Calculated properties

crystal, system, method, remark, Bader atomic charge Q(Mn) of the reacting atom in the transition-state structure [e], Bader atomic charge Q(S) of the reacting atom in the transition-state structure [e], Bader atomic charge Q(H) of the reacting atom in the transition-state structure [e]
α-cristobalite SiO2(101) with 4.9 single silanols per nm², "reaction O-Mn(C5H5)* + H2S → O-Mn(SH)* + CpH (co-reactant's ligand exchange; following O-H* + MnCp2 → O-Mn(C5H5)* + CpH; the grafted Mn is bonded to one O and one OH of the surface), 1.63 nm² cell", r2SCAN+rVV10, the reference surface isn't in its lowest form; the reference surface relaxed to a lower form, 1.40, -0.35, 0.23